Calculated properties

1. cesium tin telluride (Cs3SnTe3) (C2/c): r2SCAN+rVV10 BTE-calculated LTC along the a axis at 300 K using r2SCAN 0.31 W/(m K), r2SCAN lattice thermal conductivity κ_L in the b direction at 300 K from the phonon Boltzmann equation 0.22 W/(m K), c-axis lattice thermal conductivity at 300 K from the Boltzmann transport equation with r2SCAN 0.25 W/(m K), mean free path above which phonons carry half of the heat at 300 K (Boltzmann transport, r²SCAN) 6.4 nm, average lattice thermal conductivity κ_L at 300 K without isotope scattering (Boltzmann transport equation, r2SCAN) 0.26 W/(m K), r2SCAN BTE 4ph share of heat-carrying phonon scattering at T = 300 K 16.0 %
2. Cd2Sn2AsP3 (C2): DFT-r2SCAN BTE-calculated LTC along the a axis at 300 K using r2SCAN 13.16 W/(m K), r2SCAN lattice thermal conductivity κ_L in the b direction at 300 K from the phonon Boltzmann equation 11.93 W/(m K), c-axis lattice thermal conductivity at 300 K from the Boltzmann transport equation with r2SCAN 13.01 W/(m K), mean free path above which phonons carry half of the heat at 300 K (Boltzmann transport, r²SCAN) 374.9 nm, average lattice thermal conductivity κ_L at 300 K without isotope scattering (Boltzmann transport equation, r2SCAN) 13.16 W/(m K), r2SCAN BTE 4ph share of heat-carrying phonon scattering at T = 300 K 15.2 %
3. Sc2TeS2 (Immm): DFT-r2SCAN BTE-calculated LTC along the a axis at 300 K using r2SCAN 6.48 W/(m K), r2SCAN lattice thermal conductivity κ_L in the b direction at 300 K from the phonon Boltzmann equation 7.56 W/(m K), c-axis lattice thermal conductivity at 300 K from the Boltzmann transport equation with r2SCAN 4.41 W/(m K), mean free path above which phonons carry half of the heat at 300 K (Boltzmann transport, r²SCAN) 23.2 nm, average lattice thermal conductivity κ_L at 300 K without isotope scattering (Boltzmann transport equation, r2SCAN) 6.22 W/(m K), proportion of the scattering of heat-conducting phonons due to four-phonon processes at 300 K with the r²SCAN meta-GGA 15.13 %
4. CuAl2AsSe2 (I-4m2): DFT-r2SCAN BTE-calculated LTC along the a axis at 300 K using r2SCAN 9.98 W/(m K), r2SCAN lattice thermal conductivity κ_L in the b direction at 300 K from the phonon Boltzmann equation 9.98 W/(m K), c-axis lattice thermal conductivity at 300 K from the Boltzmann transport equation with r2SCAN 4.75 W/(m K), mean free path above which phonons carry half of the heat at 300 K (Boltzmann transport, r²SCAN) 90.6 nm, average lattice thermal conductivity κ_L at 300 K without isotope scattering (Boltzmann transport equation, r2SCAN) 8.35 W/(m K), r2SCAN BTE 4ph share of heat-carrying phonon scattering at T = 300 K 16.4 %
5. strontium zinc oxide (Sr2ZnO3) (C2/c): DFT-r2SCAN BTE-calculated LTC along the a axis at 300 K using r2SCAN 1.60 W/(m K), r2SCAN lattice thermal conductivity κ_L in the b direction at 300 K from the phonon Boltzmann equation 2.13 W/(m K), c-axis lattice thermal conductivity at 300 K from the Boltzmann transport equation with r2SCAN 2.18 W/(m K), mean free path above which phonons carry half of the heat at 300 K (Boltzmann transport, r²SCAN) 18.5 nm, average lattice thermal conductivity κ_L at 300 K without isotope scattering (Boltzmann transport equation, r2SCAN) 1.98 W/(m K), r2SCAN BTE 4ph share of heat-carrying phonon scattering at T = 300 K 13.9 %
6. In2AsP (P-4m2): r2SCAN+rVV10 BTE-calculated LTC along the a axis at 300 K using r2SCAN 38.68 W/(m K), r2SCAN lattice thermal conductivity κ_L in the b direction at 300 K from the phonon Boltzmann equation 38.68 W/(m K), c-axis lattice thermal conductivity at 300 K from the Boltzmann transport equation with r2SCAN 36.00 W/(m K), mean free path above which phonons carry half of the heat at 300 K (Boltzmann transport, r²SCAN) 949.9 nm, average lattice thermal conductivity κ_L at 300 K without isotope scattering (Boltzmann transport equation, r2SCAN) 37.89 W/(m K), r2SCAN BTE 4ph share of heat-carrying phonon scattering at T = 300 K 33.0 %
7. yttrium gold telluride (Y5AuTe4) (I4/m): r2SCAN+rVV10 (remark: without scattering by electrons; metallic, and in good metals electrons carry most of the heat; the lattice part leaves out scattering by electrons, so may be too high) BTE-calculated LTC along the a axis at 300 K using r2SCAN 7.86 W/(m K), r2SCAN lattice thermal conductivity κ_L in the b direction at 300 K from the phonon Boltzmann equation 7.86 W/(m K), c-axis lattice thermal conductivity at 300 K from the Boltzmann transport equation with r2SCAN 13.67 W/(m K), average lattice thermal conductivity κ_L at 300 K without isotope scattering (Boltzmann transport equation, r2SCAN) 9.96 W/(m K), κ_L along the highest-κ direction at 300 K (r2SCAN, BTE) 13.67 W/(m K)
8. intermetallic BaCaSn (Pnma): r2SCAN+rVV10 BTE-calculated LTC along the a axis at 300 K using r2SCAN 1.63 W/(m K), r2SCAN lattice thermal conductivity κ_L in the b direction at 300 K from the phonon Boltzmann equation 1.98 W/(m K), c-axis lattice thermal conductivity at 300 K from the Boltzmann transport equation with r2SCAN 1.66 W/(m K), mean free path above which phonons carry half of the heat at 300 K (Boltzmann transport, r²SCAN) 27.9 nm, average lattice thermal conductivity κ_L at 300 K without isotope scattering (Boltzmann transport equation, r2SCAN) 1.78 W/(m K), four-phonon contribution to the total scattering rate of heat-carrying phonons at 300 K (dispersion-corrected r2SCAN) 10.2 %